r2SCAN+D3(BJ) run on GaIn3SSeTe2 (space group Cm) finished: mean interatomic distance between indium and its 4 nearest neighbouring atoms = 2.708 Å
r2SCAN meta-GGA run on AlIn3S4Se2 (space group Cm) finished: mean interatomic distance between indium and its 4 nearest neighbouring atoms = 2.523 Å, mean interatomic distance between aluminum and its 4 nearest neighbouring atoms = 2.307 Å
r2SCAN meta-GGA run on AlGa4InP2Sb4 (space group Cm) finished: mean interatomic distance between indium and its 4 nearest neighbouring atoms = 2.746 Å, mean interatomic distance between aluminum and its 4 nearest neighbouring atoms = 2.628 Å
HSE06 hybrid DFT run on AlInS3 (space group Cc) finished: mean interatomic distance between indium and its 4 nearest neighbouring atoms = 2.489 Å, mean interatomic distance between aluminum and its 4 nearest neighbouring atoms = 2.271 Å